First-principles data

N on Si's site in diamond cubic Si (space group Fd-3m) (charge -1, C3v symmetry) was studied in r²SCAN, where its N–Si separation averaged over 3 neighbours of the defect's nitrogen atom (64-site supercell, single-k-point sampling) equals 1.838 Å and its net spin magnetic moment equals 0 μ_B.